First-principles data

At the r²SCAN+rVV10 with HSE06 band edges level, the trigonal HfSe2(0001)/hexagonal CdS(11-20) heterojunction shows a valence offset (film less substrate) of 0.554 eV and a conduction offset (film less substrate) of -0.638 eV. According to r²SCAN+rVV10 with HSE06 band edges, P63/mmc Na3P(10-11) on R-3m MgCN2(01-12) has a valence offset (film less substrate) of 2.39 eV and a conduction offset (film less substrate) of -1.48 eV. According to r²SCAN+rVV10 with HSE06 band edges, R-3 CaSnF6(01-12) on P63mc ZnO(11-20) has a valence offset (film less substrate) of -3.31 eV and a conduction offset (film less substrate) of 2.14 eV. At the r²SCAN+rVV10 with HSE06 band edges level, the orthorhombic SrHfO3(010)/orthorhombic PdSe2(001) heterojunction shows a valence offset (film less substrate) of -1.40 eV. According to r²SCAN+rVV10 with HSE06 band edges, the rhombohedral RbLaS2(10-14)/TiO2(100) (P42/mnm) heterojunction has a valence offset (film less substrate) of 1.60 eV and a conduction offset (film less substrate) of 1.66 eV. At the r²SCAN+rVV10 with HSE06 band edges level, the orthorhombic RuSb2(010)/hexagonal MoTe2(0001) heterojunction, fit 2 shows a valence offset (film less substrate) of -0.0142 eV and a conduction offset (film less substrate) of -0.701 eV. At the r²SCAN+rVV10 with HSE06 band edges level, the hexagonal WSe2(0001)/monoclinic AlWO4(20-1) heterojunction shows a valence offset (film less substrate) of 2.11 eV and a conduction offset (film less substrate) of 1.19 eV. According to r²SCAN+rVV10 with HSE06 band edges, I4/mmm Ba2ZrO4(110) on P42/mnm MgF2(110), fit 3 has a valence offset (film less substrate) of 4.46 eV and a conduction offset (film less substrate) of -0.562 eV.